Simulation summary

crystal & system & theory & remark & additional specific resistance due to the solute [fΩ m²] & area-specific resistance [fΩ m²] & mean reflection coefficient for electrons [%] & Landauer conductance per unit cross-sectional area [×10¹⁵ S/m²] \\
\hline
Mg at the coherent Σ3 (112)[1$\bar{1}$0] twin STGB of W (bcc) & substitutional at W site, 1.36 solute atoms/nm² & PBEsol + Landauer transport & the same calculation in r2SCAN missed its lab check on pure metals' clean boundaries; the functionals differ widely on the added resistance; may not be converged & 0.159 & 1.12 & 50.8 & 0.4530 \\
Ni at the symmetric (20$\bar{2}$1)[1$\bar{2}$10] tilt GB in Ru (hcp) & substitutional at Ru site, 1.39 solute atoms/nm² & PBEsol + Landauer transport & the same calculation in r2SCAN missed its lab check on pure metals' clean boundaries; may not be converged & 0.029 & 0.501 & 42.9 & 0.8545 \\
N solute at the Σ9 (114)[1$\bar{1}$0] STGB in fcc Cu & interstitially segregated, 3.69 solute atoms per square nanometre & r2SCAN + Landauer transport & this method missed its lab check on pure metals' clean boundaries; a lower structure may exist; may not be converged & 0.312 & 0.430 & 32.7 & 0.7620 \\
O at the Σ5 (210)[001] symmetric tilt grain boundary in fcc Al & interstitial, 2.8 solute atoms per nm² & r2SCAN + Landauer transport & this method missed its lab check on pure metals' clean boundaries; may not be converged & 0.149 & 0.585 & 45.3 & 0.7732 \\
zinc impurity at the Σ5 (310)[001] symmetric tilt boundary in fcc iridium & substitutional at Ir site, 4.28 solute atoms/nm² & PBEsol + Landauer transport & the same calculation in r2SCAN missed its lab check on pure metals' clean boundaries; the solute changed the boundary's structure; may not be converged & -0.068 & 0.716 & 59.6 & 0.8320 \\
Zn at the Σ9 (114)[1-10] symmetric tilt grain boundary in fcc Rh & substituting for Rh, 0.82 solute atoms per nm² & r2SCAN + Landauer transport & this method missed its lab check on pure metals' clean boundaries; may not be converged & 0.046 & 0.455 & 51.9 & 1.141 \\